{"compound": "TaV5CN5", "space_group": "P3m1, no. 156", "method": "GGA-PBEsol", "formation energy [eV/atom]": -1.03}